CdHgSeTe [P3m1] by PBE+D3(BJ) -> formation energy per atom -0.29 eV atom⁻¹
HfN6Zr5 [C2/m, no. 12] by PBEsol (remark: without LO-TO splitting) -> highest phonon wavenumber at q = 0 (without LO–TO splitting) 521 cm⁻¹
Bi2O6SrTi [R32, no. 155] by r²SCAN0 -> calculated smallest valence-to-conduction band gap at the same k-point 2.466 eV
SnSi3 [P21/m], on the lattice of GeSi3 by optB88-vdW (remark: doubtful) -> DOS near EF (about ±0.4 eV) 0.109 states/eV per atom